First-principles data

According to DFT-PBEsol, the band of the C-O stretch of CO bonded to Ru (the higher in wavenumber of 2 such; one mode per cell) at the reacting site after the step O-Ru(C5H5)(CO)2* + H2O → O-Ru(OH)(CO)2* + CpH (earlier: RuCpEt(CO)2 binds at O-H and loses Et as C2H6) on SiO2(101) (α-cristobalite, 4.9 single silanols/nm²) (cell area 1.6 nm²) (remark: not checked against measurements; the product may have lower forms) has a surface-normal component of the infrared intensity per cell of 220 km/mol.